Calculated properties

DFT-r2SCAN gives 6H-BaTcO₃ (P6₃/mmc, No. 194) (calculated at 600 K) an ω at 50% κph accumulation (100 nm grains) of 69 1/cm and an ω at 90% κph accumulation (100 nm grains) of 232 1/cm.
DFT-r2SCAN predicts that KEr(SO₄)₂ (P2₁/c, No. 14) (calculated at 300 K) has an ω at 50% κph accumulation (100 nm grains) of 48 1/cm and an ω at 90% κph accumulation (100 nm grains) of 202 1/cm.
r2SCAN+U gives Fe2(HPO3)3 (P63/m) (at 600 K) an ω at 50% κph accumulation (100 nm grains) of 53 1/cm and an ω at 90% κph accumulation (100 nm grains) of 233 1/cm.
r2SCAN+U predicts that In₂VO₅ (Pna2₁, No. 33) (calculated at 300 K) has an ω at 50% κph accumulation (100 nm grains) of 75 1/cm and an ω at 90% κph accumulation (100 nm grains) of 234 1/cm.
DFT-r2SCAN gives half-Heusler ZrCoSb (calculated at 300 K) an ω at 50% κph accumulation (100 nm grains) of 127 1/cm and an ω at 90% κph accumulation (100 nm grains) of 194 1/cm.
r2SCAN+rVV10 gives Sr₂ZnBiN (P2₁/m, No. 11) (calculated at 600 K) an ω at 50% κph accumulation (100 nm grains) of 42 1/cm and an ω at 90% κph accumulation (100 nm grains) of 103 1/cm.
DFT-r2SCAN gives MgHgS2 (Pmc21) (at 300 K) an ω at 50% κph accumulation (100 nm grains) of 96 1/cm and an ω at 90% κph accumulation (100 nm grains) of 192 1/cm.
DFT-r2SCAN predicts that K₂SrV₄O₁₂ (P4/nbm, No. 125) (calculated at 300 K) has an ω at 50% κph accumulation (100 nm grains) of 59 1/cm and an ω at 90% κph accumulation (100 nm grains) of 319 1/cm.
DFT-r2SCAN predicts that Eu₂BrClF₂ (P4mm, No. 99) (calculated at 300 K) has an ω at 50% κph accumulation (100 nm grains) of 57 1/cm and an ω at 90% κph accumulation (100 nm grains) of 230 1/cm.
r2SCAN+rVV10 predicts that Ba₂SiTe₂Se₂ (P2₁/m, No. 11) (calculated at 600 K) has an ω at 50% κph accumulation (100 nm grains) of 31 1/cm and an ω at 90% κph accumulation (100 nm grains) of 99 1/cm.
DFT-r2SCAN predicts that InGaWO₆ (P3̄1c, No. 163) (calculated at 600 K) has an ω at 50% κph accumulation (100 nm grains) of 68 1/cm and an ω at 90% κph accumulation (100 nm grains) of 236 1/cm.
r2SCAN+rVV10 predicts that ordered Hf₀.₅Zr₀.₅S₂ (C2/m, No. 12) (calculated at 300 K) has an ω at 50% κph accumulation (100 nm grains) of 71 1/cm and an ω at 90% κph accumulation (100 nm grains) of 151 1/cm.
r2SCAN+U gives NiCr₂TiO₆ (R3, No. 146) (calculated at 600 K) an ω at 50% κph accumulation (100 nm grains) of 120 1/cm and an ω at 90% κph accumulation (100 nm grains) of 257 1/cm.
r2SCAN+rVV10 predicts that K2CuNbS4 (Fddd) (at 300 K) has an ω at 50% κph accumulation (100 nm grains) of 48 1/cm and an ω at 90% κph accumulation (100 nm grains) of 169 1/cm.
DFT-r2SCAN gives BaY₂F₈ (C2/m, No. 12) (calculated at 600 K) an ω at 50% κph accumulation (100 nm grains) of 72 1/cm and an ω at 90% κph accumulation (100 nm grains) of 280 1/cm.
DFT-r2SCAN predicts that RuAsTe (P21/c) (at 300 K) has an ω at 50% κph accumulation (100 nm grains) of 93 1/cm and an ω at 90% κph accumulation (100 nm grains) of 179 1/cm.
DFT-r2SCAN predicts that CuMg14AlO16 (Pmmm) (at 300 K) has an ω at 50% κph accumulation (100 nm grains) of 203 1/cm and an ω at 90% κph accumulation (100 nm grains) of 432 1/cm.
r2SCAN+rVV10 predicts that KNdTe2 (R-3m) (at 300 K) has an ω at 50% κph accumulation (100 nm grains) of 54 1/cm and an ω at 90% κph accumulation (100 nm grains) of 108 1/cm.
r2SCAN+rVV10 predicts that Sr5P8 (C2/m) (at 300 K) has an ω at 50% κph accumulation (100 nm grains) of 70 1/cm and an ω at 90% κph accumulation (100 nm grains) of 134 1/cm.
DFT-r2SCAN predicts that SrCaSn (Pnma, No. 62) (calculated at 300 K) has an ω at 50% κph accumulation (100 nm grains) of 49 1/cm and an ω at 90% κph accumulation (100 nm grains) of 86 1/cm.
DFT-r2SCAN gives NaNdS₂ (R3̄m, No. 166) (calculated at 600 K) an ω at 50% κph accumulation (100 nm grains) of 71 1/cm and an ω at 90% κph accumulation (100 nm grains) of 129 1/cm.
DFT-r2SCAN gives BaSr₂Si₃O₉ (P1̄, No. 2) (calculated at 300 K) an ω at 50% κph accumulation (100 nm grains) of 64 1/cm and an ω at 90% κph accumulation (100 nm grains) of 243 1/cm.
DFT-r2SCAN gives Ce3BeCrS7 (P63) (at 300 K) an ω at 50% κph accumulation (100 nm grains) of 45 1/cm and an ω at 90% κph accumulation (100 nm grains) of 173 1/cm.
DFT-r2SCAN gives YO₂ (P1̄, No. 2) (calculated at 300 K) an ω at 50% κph accumulation (100 nm grains) of 93 1/cm and an ω at 90% κph accumulation (100 nm grains) of 255 1/cm.